Calculated properties

Formula & Symmetry & System & Functional & Remark & Result \\
\hline
Fe₇Pt intermetallic & Im3̄m & - & DFT-r2SCAN & - & lowest optical phonon at the zone centre (negative if imaginary) 132.3 cm⁻¹ \\
Sc4Sb3Se & Pmm2 & - & r2SCAN+SOC & - & density of states within about 0.2 eV of the Fermi level 0.401 states/eV per atom \\
HfZrPd₃Ag intermetallic & Imm2 & - & rev-vdW-DF2 & - & volume 18 Å³ per atom \\
Nb₂MoZn intermetallic & P4/mmm & - & PET-OMat-S (machine-learned potential) & - & energy of formation 0.0 eV per atom \\
SnPbAuI₇ (tin lead gold iodide) & P1 & - & SG4 & doubtful & hole mass (harmonic mean over directions) 0.730 m_e \\
CdIn2PbO6 & R3 & - & DFT-r2SCAN & doubtful & mean electronic relative permittivity 5.277; long-wavelength refractive index (mean over directions) 2.297 \\
CaAuCuSi₂ (calcium gold copper silicide) & I4̄m2 & - & SOGGA11 & - & volume 18 Å³ per atom \\
Cd₂Pb₂SSe₃ & P3m1 & - & MS2 & - & calculated band gap 1.2 eV \\
Ca2PdAl3 & R-3m & - & DFT-PBEsol & - & elastic constant C33 149.1 GPa; elastic constant C44 48.38 GPa; Drude plasma energy (mean over directions) 5.126 eV; Drude plasma energy (in the basal plane) 5.264 eV; Drude plasma energy (along c) 4.838 eV; resistivity times mean free path, ρλ (mean over directions) 12.55 10⁻¹⁶ Ω m² \\
BaLu2ZnSe5 & I4/mcm & - & PET-MAD-S 1.6 (machine-learned potential) & - & elastic constant C44 30.57 GPa; Poisson's ratio (Hill average) 0.280; longitudinal speed of sound in a polycrystal 3.870 km/s; transverse speed of sound in a polycrystal 2.138 km/s; elastic Debye temperature 244.7 K \\
ordered WSi₀.₇₅Ge₁.₂₅ & Imm2 & at 10 GPa & DFT-PBEsol & - & calculated band gap 0.0 eV \\
Ba₂PdAuP₂ (barium palladium gold phosphide) & P6̄m2 & - & MACE-MPA-0 (machine-learned potential) & - & lowest optical phonon at the zone centre (negative if imaginary) 59.07 cm⁻¹ \\
Pb₃MgSe₄ (lead magnesium selenide) & P4/mmm & - & DFT-r2SCAN & - & volume 28 Å³ per atom \\
Sc₂RuIn intermetallic & P4/mmm & at 4.5 GPa & MS2 & - & density of states within about 0.2 eV of the Fermi level 0.343 states/eV per atom; mean Fermi velocity 5.743 10⁵ m/s \\
Cu₂ZnGeS₂Se₂ & Fmm2 & - & r2SCAN+D3(BJ)-ATM & - & volume 20 Å³ per atom \\
NaLiAu₂Pb₂Te₄ & P2 & -2% uniaxial strain along [100] & PET-OMat-S (machine-learned potential) & without LO-TO splitting & top optical phonon 192 cm⁻¹ \\
ZnAl₄Sb₄S & R3m & - & DFT-r2SCAN & - & hole mass (harmonic mean over directions) 0.233 m_e \\
IrRhPt₁₀ intermetallic & I4/mmm & - & HSEsol & - & density of states within about 0.4 eV of the Fermi level 1.084 states/eV per atom \\
KSnAs (potassium tin arsenide) & P3m1 & - & DFT (LDA) & - & mean electron mass 0.09 electron masses \\
B2 MnPd & Pm-3m & +2% biaxial strain in the (110) plane & PET-OMat-S (machine-learned potential) & not the ground state & energy relative to the unstrained cell 7.276 meV/atom; mean in-plane stress, positive in tension 3.680 GPa \\
GaAlAsSb & R3m & -1% biaxial strain in the (0001) plane & N12-SX & - & calculated smallest direct gap 0.283 eV \\
LiAlSe2 & P-4m2 & - & r2SCAN50 & - & volume 22 Å³ per atom \\
ordered Mg₀.₅Zn₀.₅S & P3m1 & +3% uniaxial strain along [1-100], other dimensions held & MS1 & - & energy relative to the unstrained cell 6.822 meV/atom; uniaxial stress, positive in tension 3.199 GPa \\
Al₆P₅As & P4̄m2 & +1.6% uniaxial strain along [001], other dimensions held & RS-DDH & - & calculated band gap 2.1 eV \\